Simulation summary

Calculations on Mg3Zr2TiPd6 [Immm] with r2SCAN yield an avg. distance from Ti to its 8 NNs of 2.719 Å.